DFT results

amorphous InGaZnO4, O atom (bonded to 1 In and 2 Ga; 1.95 Å from the defect) at interstitial H (charge -1; as a hydroxyl; nearest metals Zn at 2.4 Å, Zn at 2.5 Å, Ga at 2.5 Å, Ga at 2.5 Å and In at 2.8 Å) / LAK on r²SCAN geometries (remark: such values missed their lab check; a learned potential made the glass; metals trap two of the electrons, and in HSE06 such forms are almost never as stable as charge +1) / NQCC C_Q for ¹⁷O: 4.42 MHz